Simulation summary

Q: What does r2SCAN give for a (1 0 0)-oriented surface of Pd7Mn (Fm-3m)?
A: The specific surface energy is 1.76 J m⁻².

Q: What does r2SCAN give for a (0001)-oriented surface of TaPbSe2 (P-6m2)?
A: The specific surface energy is 0.33 J m⁻².

Task: estimate the r²SCAN+rVV10 result for a (1 0 3)-oriented surface of GaInZnSe4 (I-4).
Answer: specific surface energy 0.67 J m⁻²

Q: What does r2SCAN give for a (0001)-oriented surface of Al3Ta5B (P6_3/mcm)?
A: The specific surface energy is 2.85 J m⁻².

Task: estimate the r2SCAN result for the (11-22) surface of CuSb (P63/mmc).
Answer: specific surface energy 0.64 J m⁻²

Task: estimate the r2SCAN result for the (0001) surface of LaSeI (R-3m).
Answer: specific surface energy 0.02 J m⁻²

Q: What does r2SCAN give for a (01-15)-oriented surface of Ni2Y2Se (R-3m)?
A: The specific surface energy is 1.03 J m⁻².

Q: What does PBEsol give for a (1 0 3)-oriented surface of Al4V2Sc (I4/mmm)?
A: The specific surface energy is 2.10 J m⁻².

Q: What does r2SCAN give for a (0 0 1)-oriented surface of Zn4CdSe5 (I-4m2)?
A: The specific surface energy is 0.55 J m⁻².

Q: What does r2SCAN give for a (10-11)-oriented surface of B6As (R-3m)?
A: The specific surface energy is 2.23 J m⁻².

Task: estimate the r2SCAN result for the (110) surface of La3Ga5O12 (Ia-3d).
Answer: specific surface energy 1.20 J m⁻²

Task: estimate the r2SCAN result for a (1 1 2)-oriented surface of defect-spinel Al2S3.
Answer: specific surface energy 0.42 J m⁻²

Task: estimate the r²SCAN+rVV10 result for the (110) surface of MgCdBe2Se4 (I-42m).
Answer: specific surface energy 0.57 J m⁻²

Task: estimate the r2SCAN result for a (0 0 1)-oriented surface of IrGeAs (Pmn2_1).
Answer: specific surface energy 1.63 J m⁻²

Q: What does r2SCAN give for a (20-21)-oriented surface of AlTa2C MAX phase (P6_3/mmc)?
A: The specific surface energy is 2.41 J m⁻².

Task: estimate the r2SCAN result for a (11-20)-oriented surface of InPd4Mn2Sb (R-3m).
Answer: specific surface energy 1.04 J m⁻²

Q: What does r2SCAN give for the (01-11) surface of Sc2O2Se (P-3m1)?
A: The specific surface energy is 0.64 J m⁻².

Task: estimate the r2SCAN result for the (112) surface of CePdIn4 (Cmcm).
Answer: specific surface energy 0.81 J m⁻²

Q: What does r2SCAN give for a (1 0 0)-oriented surface of Zr3O (Cmmm)?
A: The specific surface energy is 1.86 J m⁻².

Task: estimate the r2SCAN result for a (01-18)-oriented surface of Ac3N2 (R-3m).
Answer: specific surface energy 0.56 J m⁻²

Task: estimate the r2SCAN result for the (11-20) surface of Zn2TeSe (R3m).
Answer: specific surface energy 0.30 J m⁻²

Q: What does r²SCAN+rVV10 give for a (2 0 -1)-oriented surface of HgMg4S5 (C2/m)?
A: The specific surface energy is 0.70 J m⁻².

Q: What does r²SCAN+rVV10 give for the (0001) surface of Rb3Ag3P2 (R-3m)?
A: The specific surface energy is 0.36 J m⁻².

Task: estimate the r2SCAN result for the (10-12) surface of YZnAlGe2 (P3m1).
Answer: specific surface energy 0.95 J m⁻²

Task: estimate the r2SCAN result for the (0001) surface of Hf4C3Sb (P63/mmc).
Answer: specific surface energy 1.35 J m⁻²

Q: What does r2SCAN give for the (001) surface of LaY3Sc4O12 (Pm)?
A: The specific surface energy is 1.38 J m⁻².

Q: What does r2SCAN give for a (1 1 1)-oriented surface of Al2Cu5Pd (P4/mmm)?
A: The specific surface energy is 1.53 J m⁻².

Task: estimate the r²SCAN+rVV10 result for a (0 0 1)-oriented surface of Os2ThSi2 (I4/mmm).
Answer: specific surface energy 1.98 J m⁻²

Task: estimate the r2SCAN result for a (1 0 1)-oriented surface of MoWSi4 (P4/mmm).
Answer: specific surface energy 2.32 J m⁻²

Task: estimate the r2SCAN result for the (331) surface of Zn4OS3 (P-43m) (remark: may be polar).
Answer: specific surface energy 0.69 J m⁻²

Task: estimate the r2SCAN result for the (110) surface of HoAlO3 (Pm-3m).
Answer: specific surface energy 1.17 J m⁻²

Task: estimate the r2SCAN result for a (0 0 1)-oriented surface of SnGd (Cmcm).
Answer: specific surface energy 0.94 J m⁻²